We ran PBEsol on GaIn3N3Sb in Pm and found that its bulk modulus is 66 GPa.
We ran PBEsol on BiO8SbY2 in Cmmm and found that its volume is 13.8 Å3/atom.
We ran PBEsol on LiScC in F-43m (+2% uniaxial strain along [111]) (remark: without LO-TO splitting) and found that its maximum zone-center phonon frequency (no LO-TO splitting) is 519 1/cm.
We ran PET-OMAD-S (machine-learned potential) on Al2InN4Sc in R-3m and found that its C44 is 122.0 GPa, its Poisson's ratio (Voigt–Reuss–Hill average) is 0.231, its polycrystalline longitudinal sound velocity is 8.489 km/s, its isotropic aggregate VS is 5.022 km/s and its Debye temperature derived from elastic moduli is 767.3 K.